Calculated properties

With r²SCAN+rVV10, we obtain for Rh1 Sn1 Yb1 [P6̄2m, hexagonal] a shear modulus of 34 GPa and a modulus of elasticity of 91 GPa. Calculations on Cd1 Hg2 Te3 [Cc, monoclinic] with r2SCAN meta-GGA yield a shear modulus of 14 GPa and a modulus of elasticity of 37 GPa. With r2SCAN meta-GGA, we obtain for Co1 Pd1 Si1 [Pnma, orthorhombic] a shear modulus of 76 GPa and a modulus of elasticity of 203 GPa. With r2SCAN meta-GGA, we obtain for Mn1 Ni6 Zn1 [P4/mmm, tetragonal] a shear modulus of 90 GPa and a modulus of elasticity of 233 GPa. Calculations on Hg4 Mg1 Te5 [I4̄, tetragonal] with r²SCAN+rVV10 yield a shear modulus of 13 GPa and a modulus of elasticity of 36 GPa. With r2SCAN meta-GGA, we obtain for ScZr3Co2 [Cmme] a shear modulus of 28 GPa and a modulus of elasticity of 77 GPa. With r2SCAN meta-GGA, we obtain for Zr5SnSb3 [P63/mcm] a shear modulus of 58 GPa and a modulus of elasticity of 148 GPa. With r2SCAN meta-GGA, we obtain for Sr₂Ga₂F₁₀·H₂O [Cmce, orthorhombic] a shear modulus of 35 GPa and a modulus of elasticity of 91 GPa. Calculations on calcite (CaCO₃) with r²SCAN+rVV10 yield a shear modulus of 34 GPa and a modulus of elasticity of 90 GPa. When CaCO3 (R-3c) is measured, the shear modulus is 30.7 GPa (calcite) and the Young's modulus is 85 GPa (calcite). With r2SCAN meta-GGA, we obtain for Cl4 Lu1 Na1 [Pbcn, orthorhombic] a shear modulus of 10 GPa and a modulus of elasticity of 25 GPa. With r²SCAN+rVV10, we obtain for Sr3As4 [Fdd2] a shear modulus of 26 GPa and a modulus of elasticity of 65 GPa. With r2SCAN meta-GGA, we obtain for Mg2CdZn2Se5 [Imm2] a shear modulus of 21 GPa and a modulus of elasticity of 56 GPa. Calculations on ZnP [Pbca] with r²SCAN+rVV10 yield a shear modulus of 56 GPa and a modulus of elasticity of 139 GPa. With r²SCAN+rVV10, we obtain for Lu1 Te2 Tl1 [R3̄m, rhombohedral] a shear modulus of 23 GPa and a modulus of elasticity of 58 GPa. Calculations on Ba1 O3 Os1 [Pm3̄m, cubic] with r2SCAN meta-GGA yield a shear modulus of 100 GPa and a modulus of elasticity of 256 GPa. With r2SCAN meta-GGA, we obtain for Fe5 Ni1 [Cmmm, orthorhombic] a shear modulus of 78 GPa and a modulus of elasticity of 205 GPa. With r2SCAN meta-GGA, we obtain for Ge5 Mn2 Os1 [P4̄n2, tetragonal] a shear modulus of 69 GPa and a modulus of elasticity of 168 GPa. With r²SCAN+U, we obtain for ZnCo3Fe8O16 [P1] a shear modulus of 72 GPa and a modulus of elasticity of 193 GPa. With r2SCAN meta-GGA, we obtain for Mg2 S3 Zn1 [Cc, monoclinic] a shear modulus of 25 GPa and a modulus of elasticity of 66 GPa. With r²SCAN+rVV10, we obtain for Cd1 O4 Sc2 [Fd3̄m, cubic] a shear modulus of 58 GPa and a modulus of elasticity of 156 GPa. Calculations on Ga2Al4O9 [P-3c1] with GGA-PBEsol yield a shear modulus of 130 GPa and a modulus of elasticity of 329 GPa. Calculations on spinel CdIn₂O₄ with r²SCAN+rVV10 yield a shear modulus of 46 GPa and a modulus of elasticity of 126 GPa. Calculations on Hf2Al4C5 [P63mc] with r2SCAN meta-GGA yield a shear modulus of 144 GPa and a modulus of elasticity of 347 GPa. With r²SCAN+rVV10, we obtain for N3 Y1 Zr2 [I4/mmm, tetragonal] a shear modulus of 162 GPa and a modulus of elasticity of 394 GPa. With GGA-PBEsol, we obtain for NaNiAsO4 [R-3] a shear modulus of 34 GPa and a modulus of elasticity of 89 GPa. With r2SCAN meta-GGA, we obtain for Zr2ReIn [P4/mmm] a shear modulus of 66 GPa and a modulus of elasticity of 170 GPa. With r²SCAN+rVV10, we obtain for KSmTe2 [R-3m] a shear modulus of 20 GPa and a modulus of elasticity of 49 GPa. Calculations on C16 Ca1 Co15 O48 [R3̄, rhombohedral] with r²SCAN+U yield a shear modulus of 58 GPa and a modulus of elasticity of 151 GPa. Calculations on As1 Ge1 Pt1 [P2/m, monoclinic] with r2SCAN meta-GGA yield a shear modulus of 50 GPa and a modulus of elasticity of 132 GPa. Calculations on Co1 Sc2 Zr1 [Pnma, orthorhombic] with GGA-PBEsol yield a shear modulus of 31 GPa and a modulus of elasticity of 83 GPa. With r²SCAN+rVV10, we obtain for Na1 S2 Tl3 [Pmc2₁, orthorhombic] a shear modulus of 7 GPa and a modulus of elasticity of 20 GPa. With r²SCAN+rVV10, we obtain for Au3 Rh3 Sc2 [P4mm, tetragonal] a shear modulus of 73 GPa and a modulus of elasticity of 192 GPa.